First-principles data

formula & system & functional & remark & adsorption energy (negative if bound) [eV] \\
\hline
HBr over fluorinated c-Y2O3(111) (bixbyite, 9.3 F per nm²) & molecularly adsorbed at 0.52 per nm² & ωB97M-V//r²SCAN+rVV10 & not checked against measurements; partly dissociated, with a bond stretched by over 18%; one of several forms of this termination; at best metastable, as a reacted form is lower in r2SCAN+rVV10; a bond of the surface opens & -0.41 \\